{"compound": "Rb3K3H4F2", "space_group": "C2, No. 5", "method": "HSE", "electron band mass [m0]": 0.62}
{"compound": "quicklime", "system": "-3.6% biaxial strain in the (110) plane, other dimensions held", "measured": "unstrained CaO (rock-salt, Fm-3m): band gap = 7.09 eV", "method": "r²SCAN", "theoretical band gap [eV]": 4.07}
{"compound": "lead monoxide", "space_group": "P4/nmm, No. 129", "method": "revTPSS", "electron band mass [m0]": 0.26}
{"compound": "Mg2Pb2SSe3", "space_group": "P4mm, No. 99", "system": "+1.5% biaxial strain in the (110) plane", "method": "SG4", "atomic volume [Å^3/atom]": 24.5}
{"compound": "Rb2TeO2F4", "space_group": "I4/m, No. 87", "system": "-2.25% uniaxial strain along [100]", "method": "HSE", "remark": "doubtful: two programs disagree under PBEsol", "extinction coefficient k at 193 nm": 0.089}
{"compound": "HfPdSb", "space_group": "P-62m", "method": "PET-OMat-S (machine-learned potential)", "atomic volume [Å^3/atom]": 19.8}
{"compound": "WPdSi", "space_group": "Pnma", "method": "DFT-LDA", "theoretical band gap [eV]": 0.00}
{"compound": "Li2CuSbS4", "space_group": "Pc", "system": "+2% biaxial strain in the (001) plane, other dimensions held", "method": "GGA-PBEsol", "theoretical band gap [eV]": 0.86}
{"compound": "Mn-Ni-Ga compound MnNi3Ga2", "space_group": "P-3m1, No. 164", "system": "spins up-up-down", "method": "OFR2", "net magnetization [μB/atom]": 0.23}
{"compound": "Sc-Ni-Zn compound ScNi2Zn", "space_group": "P4/mmm, No. 123", "method": "PET-OMat-S (machine-learned potential)", "atomic volume [Å^3/atom]": 13.9}
{"compound": "GaIn2Te2S", "space_group": "P4mm, No. 99", "system": "at 2 GPa", "method": "r²SCAN+D3(BJ)", "unit-cell parameter a [Å]": 3.637, "cell parameter along the c axis [Å]": 12.20, "volumetric mass density [g/cm^3]": 6.040, "average nearest-neighbor distance [Å]": 2.815, "shortest Te–neighbor distance in the first coordination shell [Å]": 2.797, "longest Te–neighbour distance in the first coordination sphere [Å]": 3.055}
{"compound": "lanthanum tantalum niobium oxide La2TaNbO8", "space_group": "C2, No. 5", "system": "-0.8% biaxial strain in the (100) plane", "method": "PBE0", "theoretical minimum direct band gap [eV]": 6.328}